Formula & System & Theory & Remark & Density of states at the Fermi level in cation plane 1 [per eV per cation] & Density of states at the Fermi level in cation plane 2 [per eV per cation] & Density of states at the Fermi level in cation plane 3 [per eV per cation] & Density of states at the Fermi level in cation plane 4 [per eV per cation] & Density of states at the Fermi level in cation plane 5 [per eV per cation] & Density of states at the Fermi level in cation plane 6 [per eV per cation] \\
\hline
polar Pca2_1 Hf0.5Zr0.5O2(111) slab between the (0001) faces of two ruthenium electrodes shorted together & 6 cation planes thick, ordered alloy, hcp Ru strained to fit the film, abrupt single-domain model, polarization counted from cubic fluorite, with Zr in place of all the outermost cations at its top interface, polarized away from the top interface, planes counted from the interface that the polarization points away from & r2SCAN+rVV10 & not checked against measurements & 0.087 & 0.0053 & 0.00026 & 0.00035 & 0.0063 & 0.12 \\
TiB2/o-ZrO2/TiB2 stack in short circuit ((001)-oriented Pca2_1 film, B-terminated (0001) electrodes) & 8 cation planes thick, AlB2-type TiB2 strained to fit the film, abrupt single-domain model, polarization counted from cubic fluorite, planes counted from the interface that the polarization points away from & r2SCAN+rVV10 & not checked against measurements & 0.054 & 0.0029 & 0.00014 & 1.2e-05 & 1.9e-05 & 0.00026 \\
w-Al0.67Sc0.33N(0001) capacitor (Mo(110) electrodes, shorted, V = 0) & 8 cation planes thick, ordered alloy with zigzag chains of the rarer cation, bcc Mo strained to fit the film, single domain, with Si in place of all the outermost cations at its top interface, polarized away from the top interface, planes counted from the interface that the polarization points away from & r2SCAN+rVV10 & not checked against measurements; an interface reacted & 0.037 & 0.0031 & 0.0015 & 0.00013 & 0.00026 & 0.0012 \\